{"formula": "IrGe", "sg": "Pnma", "experiment": "superconducting temperature = 4.7 K (B13, MnP type)", "xc": "isotropic Eliashberg theory in r²SCAN", "superconducting temperature by isotropic Eliashberg theory in r2SCAN [K]": 4.1}
{"formula": "MoNb2Ti3", "sg": "P21/m", "xc": "isotropic Eliashberg theory in r²SCAN", "superconducting temperature by isotropic Eliashberg theory in r2SCAN [K]": 6.8}
{"formula": "Zn4ErSr", "sg": "P6/mmm", "xc": "isotropic Eliashberg theory in r²SCAN", "superconducting temperature by isotropic Eliashberg theory in r2SCAN [K]": 0.2}
{"formula": "Sc5O7", "sg": "C2/m", "xc": "isotropic Eliashberg theory in r²SCAN", "superconducting temperature by isotropic Eliashberg theory in r2SCAN [K]": 0.0}
{"formula": "Hf2YN3", "sg": "P-3m1", "xc": "isotropic Eliashberg theory in r²SCAN", "superconducting temperature by isotropic Eliashberg theory in r2SCAN [K]": 4.4}
{"formula": "ullmannite-type PdSbTe", "experiment": "PdSbTe (cobaltite type): superconducting temperature = 1.2 K (approximate)", "xc": "isotropic Eliashberg theory in r²SCAN", "superconducting temperature by isotropic Eliashberg theory in r2SCAN [K]": 0.0}
{"formula": "Pr3Pt8Ga3", "sg": "C2/m", "xc": "isotropic Eliashberg theory in r²SCAN", "superconducting temperature by isotropic Eliashberg theory in r2SCAN [K]": 0.0}
{"formula": "ScTi2N2", "sg": "Immm", "xc": "isotropic Eliashberg theory in r²SCAN", "superconducting temperature by isotropic Eliashberg theory in r2SCAN [K]": 3.8}
{"formula": "SnNi2Sc2", "sg": "P4/mbm", "xc": "isotropic Eliashberg theory in r²SCAN", "superconducting temperature by isotropic Eliashberg theory in r2SCAN [K]": 0.5}
{"formula": "Hf4C3N", "sg": "R-3m", "xc": "isotropic Eliashberg theory in r²SCAN", "superconducting temperature by isotropic Eliashberg theory in r2SCAN [K]": 0.0}
{"formula": "Pd2NiCa2", "sg": "Immm", "xc": "isotropic Eliashberg theory in r²SCAN", "superconducting temperature by isotropic Eliashberg theory in r2SCAN [K]": 0.0}
{"formula": "Th2AsTe", "sg": "R-3m", "xc": "isotropic Eliashberg theory in r²SCAN", "superconducting temperature by isotropic Eliashberg theory in r2SCAN [K]": 0.3}
{"formula": "RhV2C", "sg": "P63/mmc", "xc": "isotropic Eliashberg theory in r²SCAN", "superconducting temperature by isotropic Eliashberg theory in r2SCAN [K]": 1.0}
{"formula": "Ti4HfN4", "sg": "C2/m", "xc": "isotropic Eliashberg theory in r²SCAN", "superconducting temperature by isotropic Eliashberg theory in r2SCAN [K]": 9.0}
{"formula": "CoCaSi2", "sg": "P21/m", "xc": "isotropic Eliashberg theory in r²SCAN", "superconducting temperature by isotropic Eliashberg theory in r2SCAN [K]": 0.0}
{"formula": "Ti4SiN2", "sg": "Cmcm", "xc": "isotropic Eliashberg theory in r²SCAN", "superconducting temperature by isotropic Eliashberg theory in r2SCAN [K]": 0.6}
{"formula": "Hf5C4O", "sg": "C2/m", "xc": "isotropic Eliashberg theory in r²SCAN", "superconducting temperature by isotropic Eliashberg theory in r2SCAN [K]": 1.0}
{"formula": "Zn3RuHo2", "sg": "R-3m", "xc": "isotropic Eliashberg theory in r²SCAN", "superconducting temperature by isotropic Eliashberg theory in r2SCAN [K]": 0.5}
{"formula": "La3Ni4Ge4", "sg": "Immm", "xc": "isotropic Eliashberg theory in r²SCAN", "superconducting temperature by isotropic Eliashberg theory in r2SCAN [K]": 2.4}
{"formula": "Ga2ZnMg", "sg": "Pnma", "xc": "isotropic Eliashberg theory in r²SCAN", "superconducting temperature by isotropic Eliashberg theory in r2SCAN [K]": 0.7}
{"formula": "In7Ba2Ge", "sg": "P4mm", "xc": "isotropic Eliashberg theory in r²SCAN", "superconducting temperature by isotropic Eliashberg theory in r2SCAN [K]": 0.6}
{"formula": "Mo4ZrHf", "sg": "F-43m", "xc": "isotropic Eliashberg theory in r²SCAN", "superconducting temperature by isotropic Eliashberg theory in r2SCAN [K]": 0.0}
{"formula": "PtGe2", "sg": "Pnnm", "xc": "isotropic Eliashberg theory in r²SCAN", "superconducting temperature by isotropic Eliashberg theory in r2SCAN [K]": 0.5}
{"formula": "Re2YSiC", "sg": "Pnma", "xc": "isotropic Eliashberg theory in r²SCAN", "superconducting temperature by isotropic Eliashberg theory in r2SCAN [K]": 0.0}
{"formula": "GaPtTh", "sg": "P-62m", "xc": "isotropic Eliashberg theory in r²SCAN", "superconducting temperature by isotropic Eliashberg theory in r2SCAN [K]": 0.0}
{"formula": "ZrPt6Ga", "sg": "P4/mmm", "xc": "isotropic Eliashberg theory in r²SCAN", "superconducting temperature by isotropic Eliashberg theory in r2SCAN [K]": 0.0}
{"formula": "ScHfN2", "sg": "R-3m", "xc": "isotropic Eliashberg theory in r²SCAN", "superconducting temperature by isotropic Eliashberg theory in r2SCAN [K]": 1.3}
{"formula": "anti-CdI2-type Ti2O", "xc": "isotropic Eliashberg theory in r²SCAN", "superconducting temperature by isotropic Eliashberg theory in r2SCAN [K]": 0.0}
{"formula": "Ho3S4", "sg": "Cmmm", "xc": "isotropic Eliashberg theory in r²SCAN", "superconducting temperature by isotropic Eliashberg theory in r2SCAN [K]": 0.0}
{"formula": "rock-salt ZrAs", "xc": "isotropic Eliashberg theory in r²SCAN", "superconducting temperature by isotropic Eliashberg theory in r2SCAN [K]": 7.1}
{"formula": "NbTa2C3", "sg": "Immm", "xc": "isotropic Eliashberg theory in r²SCAN", "superconducting temperature by isotropic Eliashberg theory in r2SCAN [K]": 10.9}
{"formula": "Pd5Si2", "sg": "C2/c", "xc": "isotropic Eliashberg theory in r²SCAN", "superconducting temperature by isotropic Eliashberg theory in r2SCAN [K]": 0.1}